First-principles data

## gaseous PtI3⁻, singlet, anion of: platinum triiodide
ωB97X-D3(BJ) results
center-to-ligand d<sub>min</sub>(Pt–I): 2.491 Å
largest Pt–I separation between centre and ligand: 2.549 Å
θ<sub>min</sub>(I–Pt–I): 96 °
largest ∠I–Pt–I: 168 °